Simulation summary

1. La-Y-Al compound LaYAl3 [#63]: r²SCAN average Bader volume of La 24.8 Å³, average Bader volume of Y 19.4 Å³, average Bader volume of Al 28.1 Å³
2. K2Li2IrO4 (potassium lithium iridium oxide) [#12]: r²SCAN saturation magnetization 0.11 T
3. Pt3Ge (platinum germanide) [#12]: r²SCAN B_0 211 GPa
4. C11H8IN3O [P-1]: r2SCAN+rVV10 shifted to the HSE06 gap direct optical absorption onset E_onset at 1 μm⁻¹ 3.03 eV, calculated absorption onset relative to the band gap 0.02 eV, direct optical absorption onset E_onset at 10 μm⁻¹ 3.22 eV, direct optical absorption coefficient α at λ = 589 nm 0.00 per μm, ideal solar conversion efficiency of a 0.5 micron thick PV cell without phonon-assisted absorption 4.2 %
5. Rb2MnTe2 (rubidium manganese telluride) [#72]: r2SCAN+rVV10 electron effective mass along the c axis 2.2 mₑ, electron effective mass along the a axis 2.9 mₑ, b-axis electron effective mass 5.5 mₑ
6. C12H11Cl2MnN5O [#9]: r2SCAN+rVV10 V/N 11 Å3/atom
7. LaMgGeH [#129]: r²SCAN reflectance (λ = 450 nm) 56 %, reflectance (λ = 550 nm) 52 %, reflectance (λ = 633 nm) 51 %, reflectance (λ = 650 nm) 51 %
8. LiBaAuS2 (lithium barium gold sulfide) [#13]: r2SCAN+rVV10 Ba NQCC (absolute value) 33.9 MHz, highest NQR transition frequency for Ba 17.0 MHz, EFG V_zz (S) 9.65 ×10²¹ V/m², asymmetry parameter of the electric field gradient at S 0.01, S NQCC (absolute value) 16.2 MHz, highest NQR transition frequency for S 8.09 MHz
9. Fe2Ga [P63/mmc]: r²SCAN nearest-neighbour Fe–Ga distance 2.42 Å, closest Fe–Fe contact distance 2.48 Å
10. Ba2PbO3 (barium lead oxide) [#2]: r²SCAN average Ba Bader charge 1.52 e, average Pb Bader charge 1.02 e, average O Bader charge -1.35 e
11. W-Ni-Ir compound W5NiIr4 [#123]: r²SCAN density of states at the Fermi energy 0.53 per eV per atom
12. Co3Ni2 [R-3m]: r2SCAN with spin–orbit coupling local orbital moment on Ni for spin quantisation along the c axis 0.043 μB, μ_orb of Ni (spins ∥ a) 0.042 μB